DFT results

Calculations on Hf₃In₃Zr₂ (Pmmm) with DFT-r2SCAN yield an interband ε2 at 0.5 eV of 61, an interband ε2 at 0.75 eV of 54, an interband ε2 at 1 eV of 49, an interband ε2 at 1.25 eV of 31, an interband ε2 at 1.5 eV of 23 and an interband ε2 at 2 eV of 18. Calculations on Co₂NiV (P4/mmm) with DFT-r2SCAN yield an interband ε2 at 0.5 eV of 33, an interband ε2 at 0.75 eV of 48, an interband ε2 at 1 eV of 48, an interband ε2 at 1.25 eV of 55, an interband ε2 at 1.5 eV of 58 and an interband ε2 at 2 eV of 49. Calculations on Mg2AgAl3 (R-3m) with DFT-r2SCAN yield an interband ε2 at 0.5 eV of 109, an interband ε2 at 0.75 eV of 115, an interband ε2 at 1 eV of 64, an interband ε2 at 1.25 eV of 40, an interband ε2 at 1.5 eV of 28 and an interband ε2 at 2 eV of 23. With DFT-r2SCAN, we obtain for AlAu₂Ca₂ (C2/m) an interband ε2 at 0.5 eV of 92, an interband ε2 at 0.75 eV of 53, an interband ε2 at 1 eV of 32, an interband ε2 at 1.25 eV of 22, an interband ε2 at 1.5 eV of 19 and an interband ε2 at 2 eV of 12. Calculations on ordered LaZn₂In₀.₅Al₁.₅ (P-4m2) with DFT-r2SCAN yield an interband ε2 at 3 eV of 17 and an interband ε2 at 5 eV of 8.3. With DFT-r2SCAN, we obtain for C₄NbSc₅ (C2/m) an interband ε2 at 3 eV of 8.6 and an interband ε2 at 5 eV of 7.4. With DFT-r2SCAN, we obtain for AlSSe₂Y₄ (P2/m) an interband ε2 at 3 eV of 6.2 and an interband ε2 at 5 eV of 5.7. Calculations on Co₅TaTi₄ (P4/mmm) with DFT-r2SCAN yield an interband ε2 at 3 eV of 27 and an interband ε2 at 5 eV of 10. Calculations on Ba2Rh4InSn3 (P-4m2) with DFT-r2SCAN yield an interband ε2 at 0.5 eV of 70, an interband ε2 at 0.75 eV of 51, an interband ε2 at 1 eV of 38, an interband ε2 at 1.25 eV of 25, an interband ε2 at 1.5 eV of 17 and an interband ε2 at 2 eV of 17. Calculations on NdCuGe2 (Cmcm) with DFT-r2SCAN yield an interband ε2 at 3 eV of 14 and an interband ε2 at 5 eV of 9.0. With DFT-r2SCAN, we obtain for Bi₂Pd₆Si (Immm) an interband ε2 at 0.5 eV of 74, an interband ε2 at 0.75 eV of 45, an interband ε2 at 1 eV of 38, an interband ε2 at 1.25 eV of 33, an interband ε2 at 1.5 eV of 26 and an interband ε2 at 2 eV of 16. With DFT-r2SCAN, we obtain for LuPt2Si2 (I4/mmm) an interband ε2 at 3 eV of 10 and an interband ε2 at 5 eV of 7.9. With DFT-r2SCAN, we obtain for In₄PdRh₃ (R-3m) an interband ε2 at 0.5 eV of 56, an interband ε2 at 0.75 eV of 28, an interband ε2 at 1 eV of 18, an interband ε2 at 1.25 eV of 14, an interband ε2 at 1.5 eV of 14 and an interband ε2 at 2 eV of 12. With DFT-r2SCAN, we obtain for GePd₈ (I4/mmm) an interband ε2 at 0.5 eV of 128, an interband ε2 at 0.75 eV of 70, an interband ε2 at 1 eV of 44, an interband ε2 at 1.25 eV of 32, an interband ε2 at 1.5 eV of 24 and an interband ε2 at 2 eV of 19. With DFT-r2SCAN, we obtain for BaSrIn (I4mm) an interband ε2 at 3 eV of 5.7 and an interband ε2 at 5 eV of 3.2. With DFT-r2SCAN, we obtain for dipalladium silicide (P4/nmm) an interband ε2 at 3 eV of 12 and an interband ε2 at 5 eV of 7.2.